We ran PBE0-D3(BJ)/SMD//B3LYP-D4 on water-induced Ge–O bond scission in aqueous Ge(OH)₂F-OGe(OH)₃ (a molecular model of GeO₂) (3 further explicit waters, in pure water, associative path) (remark: this method missed its lab check) and found that its Gibbs energy barrier at 25 °C (largest rise from the reactants or any minimum reached first) is 21.6 kJ/mol and its log10 of the Eyring rate per bond in s⁻¹ (25 °C, in pure water) is 9.0.
When peracetic acid oxidation of the Ge–Ge bond of the Ge model cluster Ge(GeH₃)F₂–GeH₃ in water (3 further explicit waters, etchant at 1 mol/L, multistep oxidation) is calculated with ωB97M-V/C-PCM//B3LYP-D4 (remark: this method missed its lab check; ωB97M-V's barriers for Ge and SiGe are far above those from measured etch rates), the Gibbs energy barrier at 25 °C (largest rise from the reactants or any minimum reached first) is 122.4 kJ/mol and the log10 of the Eyring rate per bond in s⁻¹ (25 °C, 1 mol/L of etchant) is -8.6.
When the aqueous cleavage of the Si-Si bond of Si(OH)3-SiH2BH3⁻ (a cluster model of boron-doped silicon) by F⁻ (3 further explicit waters, etchant at 1 mol/L, associative path) is calculated with ωB97M-V/SMD//B3LYP-D4 (remark: this method missed its lab check; continuum solvation is poor at so high a charge), the Gibbs energy barrier at 25 °C (largest rise from the reactants or any minimum reached first) is 114.2 kJ/mol, the log10 of the Eyring rate per bond in s⁻¹ (25 °C, 1 mol/L of etchant) is -7.2 and the log10 of the second-order Eyring rate constant per bond in L mol⁻¹ s⁻¹ (25 °C, dilute limit) is -7.2.
We ran ωB97M-V/SMD//B3LYP-D4 on the In-O bond-breaking reaction in wet etching of In silicate (cluster model [In(OH)₃-OSi(OH)₃]⁻) by aqueous H₃PO₄ (3 further explicit waters, etchant at 1 mol/L, a path on which the metal first binds the new group) (remark: this method missed its lab check; the metal has fewer neighbors than in many solids, so may react far more easily than its film; the metal may hold too few waters; ωB97M-V's barriers on metals are below measured ones; forms with a further bridge, which can be much lower, were left out) and found that its Gibbs energy barrier at 25 °C (largest rise from the reactants or any minimum reached first, even off the path) is 38.8 kJ/mol and its log10 of the Eyring rate per bond in s⁻¹ (25 °C, 1 mol/L of etchant) is 6.0.